DFT results

cobalt pyrovanadate in C2/m, monoclinic by r2SCAN+U and HSE06 => static εr 57.1
Rb3ScCl6 in Fm-3m, cubic, CB electrons by HSE06+SOC => S (300 K, doping 1e+18 cm⁻³) -737 μV K⁻¹, S (300 K, doping 1e+19 cm⁻³) -538 μV K⁻¹, S (300 K, doping 1e+20 cm⁻³) -340 μV K⁻¹, S (300 K, doping 1e+21 cm⁻³) -142 μV K⁻¹
Ru2As3P in Pm, monoclinic by r²SCAN => clamped-ion dielectric permittivity ε(∞) 19.3, lattice contribution to the static dielectric constant 11.8, index of refraction (n) 4.39, double refraction 0.657, sub-bandgap reflectance 0.396, high-frequency polarizability α∞ 20.0 Å³ per formula unit
Mg5ZnN4 in Pmmn, orthorhombic, p-type carriers by r2SCAN+SOC => S (300 K, doping 1e+18 cm⁻³) 658 μV K⁻¹, S (300 K, doping 1e+19 cm⁻³) 460 μV K⁻¹, S (300 K, doping 1e+20 cm⁻³) 269 μV K⁻¹, S (300 K, doping 1e+21 cm⁻³) 102 μV K⁻¹
CsVMo2O8 in P-3m1 by r2SCAN+U and HSE06 (remark: has imaginary modes) => static εr 6.8
Si2Se3S in Cm by r2SCAN and r2SCAN+rVV10 => largest component of the Pockels tensor 0.54 pm/V, maximum n³r 4.60 pm/V, largest n³r divided by the dielectric constant along the field 1.02 pm/V
Ge3TeSe2 in P2_1/m, monoclinic by r2SCAN+SOC (remark: The undoped crystal's own electrons and holes change the coefficient by 10 μV/K or more up to 10¹⁸ per cm³ at 300 K, up to 10¹⁹ at 600 K and up to 10²⁰ at 900 K, and the second set's often at heavier doping and lower temperature too. Those values, of which some even have their sign reversed, hang on the gap, and on giving electrons and holes the same relaxation time. r2SCAN usually makes a gap too narrow. HSE06 gives these bands a gap of 0.42 eV) => thermoelectric power of the undoped crystal at 300 K -239 μV K⁻¹, thermoelectric power of the undoped crystal at 600 K -144 μV K⁻¹, thermoelectric power of the undoped crystal at 900 K -117 μV K⁻¹
ζ-Ti4N3 by r²SCAN => ω_max 611 cm⁻¹, arithmetic mean of the phonon frequencies 385 cm⁻¹, equivalent Debye temperature for the first phonon frequency moment 738 K, maximum phonon gap width Δω_max 122 cm⁻¹, zero-point energy (ZPE) 71.6 meV/atom, specific isochoric heat capacity cv at T = 298 K 0.557 J/g·K
SbO(AsO4) in P2_12_12_1, orthorhombic, CB electrons by r2SCAN+SOC => max. power factor/τ (T = 300 K) 2.7 ×10¹⁰ W/(m K² s), max. power factor/τ (T = 600 K) 7.4 ×10¹⁰ W/(m K² s), max. power factor/τ (T = 900 K) 13 ×10¹⁰ W/(m K² s)
yttrium platinum antimonide in F-43m, cubic, for T = 300 K by r²SCAN => cubic-to-harmonic force ratio in percent at classical thermal displacements 16, four-phonon scattering as a percentage of all scattering of heat-carrying phonons 7, coherence contribution to lattice thermal conductivity in percent 1
Ga4AsP3 in P-43m, cubic, for T = 600 K by r²SCAN => κ_lat 22 W/mK, κL (isotopically pure) 22 W/mK, lattice thermal conductivity of a polycrystal with 100 nm grains 9.1 W/mK, lattice thermal diffusivity (D_lat) 11 mm²/s, heat capacity at constant volume (Cv) 1.93 MJ/(m³ K), anharmonic phonon line width in % of frequency (heat-capacity-weighted average) 1.2
Sc3RhC4 in C2/m, monoclinic, p-type carriers by r2SCAN+SOC (remark: The undoped crystal's own electrons and holes change the coefficient by 10 μV/K or more up to 10²¹ per cm³ at 300 K, up to 10²¹ at 600 K and up to 10²¹ at 900 K, and the second set's often at heavier doping and lower temperature too. Those values hang on the overlap, and on giving electrons and holes the same relaxation time. r2SCAN can close a real gap) => max. power factor/τ (T = 300 K) 6.4 ×10¹⁰ W/(m K² s), max. power factor/τ (T = 600 K) 13 ×10¹⁰ W/(m K² s), max. power factor/τ (T = 900 K) 13 ×10¹⁰ W/(m K² s)
Ba3In2O5Te in P4/mmm, tetragonal by HSE06+SOC => relaxation-time-normalized electrical conductivity of the undoped crystal parallel to the a axis at 300 K 0.00054 ×10¹⁸ per Ω m s, relaxation-time-normalized electrical conductivity of the undoped crystal parallel to the a axis at 600 K 0.074 ×10¹⁸ per Ω m s, relaxation-time-normalized electrical conductivity of the undoped crystal parallel to the a axis at 900 K 0.49 ×10¹⁸ per Ω m s, undoped electrical conductivity over relaxation time along the c axis at 300 K 0.00042 ×10¹⁸ per Ω m s, undoped electrical conductivity over relaxation time along the c axis at 600 K 0.061 ×10¹⁸ per Ω m s, undoped electrical conductivity over relaxation time along the c axis at 900 K 0.41 ×10¹⁸ per Ω m s
rock-salt scandium phosphide, CB electrons by HSE06+SOC => S (900 K, doping 1e+18 cm⁻³) -13 μV K⁻¹, S (900 K, doping 1e+19 cm⁻³) -13 μV K⁻¹, S (900 K, doping 1e+20 cm⁻³) -14 μV K⁻¹, S (900 K, doping 1e+21 cm⁻³) -22 μV K⁻¹
MgAgAs-type HoAuSn by r²SCAN => largest squared electromechanical coupling factor for thickness-shear vibration 1.5 %, largest thin-film piezoelectric coefficient e31,f 0.40 C/m², maximum harvesting FOM (e31,f)²/(ε_0ε_r) 0.9 GPa
4H-cadmium(II) bromide, p-type carriers by HSE06+SOC => S (900 K, doping 1e+18 cm⁻³) 826 μV K⁻¹, S (900 K, doping 1e+19 cm⁻³) 628 μV K⁻¹, S (900 K, doping 1e+20 cm⁻³) 430 μV K⁻¹, S (900 K, doping 1e+21 cm⁻³) 237 μV K⁻¹
Zr4BN3 in Pm-3m, cubic by r²SCAN => Drude plasma frequency 5.4 eV, root-mean-square Fermi velocity 0.69 ×10⁶ m/s, DOS at EF summed over both spin channels 0.29 per eV per atom, dimensionless electron–phonon coupling (EPC) strength λ 0.61, transport EPC parameter 0.74, energy below which phonons contribute 50% of the transport coupling constant λtr 28 meV
SrCaSn in Pnma, at 600 K by r²SCAN => median mean free path of heat carriers 12 nm, median vg (heat carriers) 2.0 km/s, median phonon lifetime (heat-carrying modes) 6.0 ps
Ba2WO3F4 in Cc, monoclinic by r²SCAN (remark: signs depend on the cell's orientation) => Pockels coefficient r51 1.13 pm/V, Pockels coefficient r62 -0.25 pm/V, Pockels coefficient r11 0.19 pm/V, Pockels coefficient r13 0.00 pm/V
Gd3CuGeS7 in P6_3, hexagonal by r2SCAN and HSE06 => highest LO frequency of the IR-active modes 440 cm⁻¹
MgTiMoO6 in P4_2nm, tetragonal by r²SCAN => average electronic dielectric constant 6.59
La3AuGeSe7 in P6_3, hexagonal, for T = 600 K by r2SCAN+rVV10 => upper cut-off frequency enclosing 50% of the integrated spectral thermal conductivity κ(ω) for 100 nm grains 32 cm⁻¹, upper cut-off frequency enclosing 90% of the integrated spectral thermal conductivity κ(ω) for 100 nm grains 85 cm⁻¹
Y3CuGeSe7 in P63 by HSE06+SOC => thermoelectric power of the undoped crystal at 900 K -440 μV K⁻¹
KYbS2 in R-3m, at 300 K by r²SCAN => upper cut-off frequency enclosing 50% of the integrated spectral thermal conductivity κ(ω) for 100 nm grains 70 cm⁻¹, upper cut-off frequency enclosing 90% of the integrated spectral thermal conductivity κ(ω) for 100 nm grains 115 cm⁻¹